[r2SCAN] Mo_Al substitution at the Σ3 (112)[1-10] STGB in CsCl-type NiAl, with 4.98 solute atoms per square nanometre: shortest Mo-Ni contact = 2.46 Å, shortest Mo-Al contact = 2.57 Å, net Bader charge of the Mo solute atom = 0.06 e, expansion normal to the boundary relative to the clean boundary = 0.12 Å